Ge5 Ir3 Y2 (Ibam), r2SCAN-optimized geometry with lattice parameters c < a < b; PBEsol + Boltzmann transport with a constant mean free path (remark: not checked against measurements); transverse Lorentz-force magnetoresistance Δρ/ρ (mean over three axes, B × MFP = 100 T nm) 4.3 %; transverse Lorentz-force magnetoresistance Δρ/ρ (mean over three axes, B × MFP = 1000 T nm) 89 %; relative resistivity change from orbital motion in a longitudinal magnetic field, averaged over three axes at Bℓ = 100 T nm 2.1 %; relative resistivity change from orbital motion in a longitudinal magnetic field, averaged over three axes at Bℓ = 1000 T nm 27 %